First-principles data

| crystal | space group | case | measured | functional | remark | result |
|---|---|---|---|---|---|---|
| MgO<sub>2</sub>Zn | - | (001)-oriented slab, roughly 9 Å in thickness, corresponding to a {100} face of the cubic parent | - | HSE06@PBE | - | calculated band gap 2.92 eV |
| Li2Ag2Cl3Br | R3m | (11-20) surface, 3.8 Å film | - | revPBE+D3(BJ) | doubtful: it includes the strain energy of another functional's geometry | surface energy per unit area 0.48 J/m^2 |
| InN<sub>4</sub>Sc<sub>2</sub>Y | Pmm2 | neutral Ne at an interstitial site, (001) biaxial strain ε = +2% (indexed on the ordered crystal's axes), 32 atoms per cell | - | PBE0 | - | calculated width of the largest electronic gap close to E<sub>F</sub> 2.677 eV; calculated HOMO-LUMO energy gap ΔE<sub>HL</sub> 2.677 eV |
| WC-type NNb | - | - | NNb (phase not stated): formation enthalpy = -1.225 eV/atom (298.15 K) | GGA-PBEsol | - | formation energy -1.37 eV per atom |
| C<sub>4</sub>NbSi<sub>3</sub> | P3m1 | - | - | MACE-MPA-0 (machine-learned potential) | - | lowest zone-centre optic mode frequency (negative when imaginary) 97.18 cm^-1 |
| Cl<sub>3</sub>CsK<sub>2</sub> | C2/m | - | - | LDA | - | polycrystalline shear modulus in the Voigt-Reuss-Hill approximation 14.03 GPa; Young's modulus (Voigt–Reuss–Hill average) 35.76 GPa; frequency of the highest optical mode at Γ in the computed cell 174.5 cm^-1; ν<sub>H</sub> 0.274; v<sub>L</sub> (polycrystal) 3.729 km s⁻¹; transverse sound velocity v<sub>t</sub> of the polycrystalline aggregate 2.080 km s⁻¹ |
| Mg<sub>4</sub>O<sub>5</sub>Zn | - | (100)-oriented slab, ≈13-Å-thick layer, film plane {211} in the underlying cubic frame, outermost Mg exchanged for Sn | - | PBE+D3(BJ) | - | electron affinity 4.22 eV |
| HfMg<sub>4</sub>O<sub>8</sub>Ti | P222<sub>1</sub> | neutral O vacancy (site 2 of 4), supercell of 28 atoms | - | r²SCAN | - | average outward displacement of the defect's nearest neighbors 0.012 Å; maximum displacement of a host atom from its unrelaxed position 0.055 Å |
| FeNi<sub>3</sub>PtY | P-6m2 | - | - | r²SCAN | - | electronic DOS in a window of about ±0.4 eV centered on the Fermi energy 0.794 states/eV per atom; spin polarization around the Fermi energy -54.82 %; highest spin moment of any atom 3.018 μ_B |
| Cd<sub>3</sub>HgTe<sub>4</sub>(010) | Cm | 6.9 Å slab | - | PET-OMat-S (machine-learned potential) | - | surface energy per unit area 0.15 J/m^2 |
| GeSn | P3m1 | Sb incorporated on the Sn sublattice (site 2 of 3), 1 out of 12 | - | GGA-PBEsol | - | cell parameter a 4.337 Å; c-axis lattice parameter 10.69 Å; mean distance between the dopant and its 4 nearest neighbours 2.775 Å; per-atom volume change ΔV/V<sub>0</sub> 0.726 % |
| AsNi<sub>2</sub>Sb(11-20) | P-6m2 | 7.5 Å slab | - | LDA | - | electronic DOS in a window of about ±0.2 eV centered on the Fermi energy 0.604 states/eV per atom |
| CdHgTe<sub>3</sub>Zn | Imm2 | - | - | Stillinger-Weber (force field) | - | atomic volume 31.9 Å³/atom |
| CuGaS2 | Pmn21 | Ge substituting for Ga, 25% Ge | - | LAK | doubtful | electronic DOS in a window of about ±0.4 eV centered on the Fermi energy 0.218 states/eV per atom |
| L10 PtPd | P4/mmm | - | - | GGA-PBE | doubtful: it includes the strain energy of another functional's geometry | formation energy 0.00 eV per atom |
| AgIn<sub>3</sub>Ni(11-20) | P3m1 | 9.3 Å slab | - | MACE-MPA-0 (machine-learned potential) | - | surface energy per unit area 0.56 J/m^2 |